Simulation summary

amorphous gallium zinc oxide with an atomic Ga:Zn ratio of 2:1, Ga atom (bonded to 4 O; 2.40 Å from the defect) at an O vacancy holding one H (charge +1; as H on metal; the missing O was bonded to 2 Ga and 2 Zn; nearest metals Zn at 1.9 Å, Ga at 1.9 Å, Zn at 2.4 Å, Ga at 2.4 Å and Zn at 3.4 Å) by r2SCAN (remark: not checked against measurements; a learned potential made the glass; without the cell's charged background, about 0.2 eV higher per unit of positive charge; with the core hole its sign may differ) -> initial-state Ga 1s binding-energy shift (relative to its element's mean in the defect-free film) 0.59 eV, initial-state Ga 1s binding-energy shift (relative to the same atom without the defect) 0.46 eV
O vacancy near the interface of SiO2 on Si3N4 (model 2), 1.3 Å from interface 1 in a-SiO<sub>2</sub>, coordinated by 2 Si by HSE06 (remark: one site in one model; includes a wider rearrangement of the stack; this method missed its lab check) -> vertical level above valence band of amorphous Si3N4 (charge -1 to -2) 4.82 eV, relaxation energy after the vertical transition (charge -1 to -2) 1.04 eV, vertical level above valence band of amorphous Si3N4 (charge -2 to -1) 2.65 eV, relaxation energy after the vertical transition (charge -2 to -1) 1.13 eV, mass-weighted displacement ΔQ between the charge states (-1/-2) 2.5 amu^½ Å